## Bi₃Mn₂, film, in (0001) orientation,, roughly 9 Å in thickness, outermost Mn sites occupied by Cr
GGA-PBEsol results
density of states within about 0.2 eV of the Fermi level: 0.824 states/eV per atom
spin polarisation near the Fermi level: 15.05 %
largest spin moment on one atom: 3.904 μB

## trigonal Mo₄W₂Nb₃ (P3̄m1), (101̄0) surface plane, slab thickness = 3.9 Å
HSE06 hybrid DFT results
remark: doubtful
density of states within about 0.2 eV of the Fermi level: 0.610 states/eV per atom

## Ga₂HfY₂, film, in (100) orientation,, ~14 Å thick, indexed on the ordered crystal's axes
mTASK results
density of states within about 0.2 eV of the Fermi level: 0.789 states/eV per atom

## tetragonal GaPdNb (I4mm), (110) surface plane, slab thickness = 12.3 Å
r2SCAN meta-GGA results
density of states within about 0.2 eV of the Fermi level: 0.542 states/eV per atom

## ScTi2Ga4 (I4/mmm), (101) surface, 8.3 Å film
BEEF-vdW results
density of states within about 0.2 eV of the Fermi level: 0.977 states/eV per atom

## tetragonal Ir₂DySi₂ (I4/mmm), (100) surface plane, slab thickness = 4.0 Å
GGA-PBEsol results
density of states within about 0.2 eV of the Fermi level: 1.751 states/eV per atom
largest spin moment on one atom: 4.592 μB

## Ga₂PtLa, film, in (001) orientation,, ~9 Å thick, indexed on the ordered crystal's axes
optB88-vdW results
density of states within about 0.2 eV of the Fermi level: 0.961 states/eV per atom

## In₅Ag₄, film, in (100) orientation,, ~10 Å thick
HSE06 hybrid DFT results
remark: doubtful
density of states within about 0.2 eV of the Fermi level: 0.250 states/eV per atom

## orthorhombic BiSc₅ (Cmmm), (010) surface plane, slab thickness = 7.0 Å
r2SCAN meta-GGA results
density of states within about 0.2 eV of the Fermi level: 2.456 states/eV per atom

## CoRu₄, film, in (0001) orientation,, ~11 Å thick ({111} of the parent cubic lattice), outermost Ru replaced by Ir
PBEsol+SOC results
density of states within about 0.2 eV of the Fermi level: 1.359 states/eV per atom
largest spin moment on one atom: 1.026 μB
largest orbital moment on one atom, in size: 0.053 μB

## orthorhombic CoTi₃ (Imm2), (100) surface plane, slab thickness = 5.7 Å
GGA-PBEsol results
density of states within about 0.2 eV of the Fermi level: 1.387 states/eV per atom

## Hf2TaIr (P4/mmm), (110) surface, 4.6 Å film
r2SCAN+rVV10 results
density of states within about 0.2 eV of the Fermi level: 0.752 states/eV per atom

## hexagonal GaLa₆Sb₂ (P6̄2m), (101̄0) surface plane, slab thickness = 14.7 Å
r2SCAN+D3(BJ)-ATM+SOC results
density of states within about 0.2 eV of the Fermi level: 1.351 states/eV per atom

## Nb7Rh6 (R-3m), (10-11) surface, 4.4 Å film
GGA-PBEsol results
density of states within about 0.2 eV of the Fermi level: 1.451 states/eV per atom

## tetragonal FeRu₃Sc₄ (I4/mmm), (100) surface plane, slab thickness = 6.7 Å
HSE06 hybrid DFT results
density of states within about 0.2 eV of the Fermi level: 0.431 states/eV per atom
spin polarisation near the Fermi level: -15.00 %
largest spin moment on one atom: 3.406 μB

## rhombohedral InCuAgPd₂ (R3m), (112̄0) surface plane, slab thickness = 8.7 Å
r2SCAN+rVV10 results
remark: doubtful: the cells may differ in a second way, such as a distortion that only some of them made, so their differences needn't come from the stated change
density of states within about 0.2 eV of the Fermi level: 0.408 states/eV per atom

## tetragonal AgTi₂ (I4/mmm)
r2SCAN meta-GGA results
density of states within about 0.2 eV of the Fermi level: 0.613 states/eV per atom
mean Fermi velocity: 3.660 10⁵ m/s

## rhombohedral Sn₂CdAs₂ (R3̄m)
GGA-PBEsol results
density of states within about 0.2 eV of the Fermi level: 0.281 states/eV per atom

## cubic InRu₂Ta (Fm3̄m)
WC results
density of states within about 0.2 eV of the Fermi level: 0.165 states/eV per atom
mean Fermi velocity: 2.732 10⁵ m/s

## tetragonal Zn₂AuMg₃ (P4/mmm), (110) surface plane, slab thickness = 9.3 Å
WC results
remark: doubtful
density of states within about 0.2 eV of the Fermi level: 0.353 states/eV per atom

## RhCu4Al5, (110) film, about 9 Å thick ({310} on the underlying cubic axes)
AM05 results
density of states within about 0.2 eV of the Fermi level: 0.339 states/eV per atom

## monoclinic In₂Sc₃Te₆ (C2/m), (110) surface plane, slab thickness = 5.9 Å
r2SCAN meta-GGA results
density of states within about 0.2 eV of the Fermi level: 0.431 states/eV per atom

## cubic AlAgPdHf (F4̄3m), (110) surface plane, slab thickness = 11.4 Å
r2SCAN+D3(BJ)-ATM+SOC results
density of states within about 0.2 eV of the Fermi level: 0.498 states/eV per atom

## tetragonal AlCu₂Ni (I4/mmm), (100) surface plane, slab thickness = 7.0 Å
GGA-PBEsol results
density of states within about 0.2 eV of the Fermi level: 0.445 states/eV per atom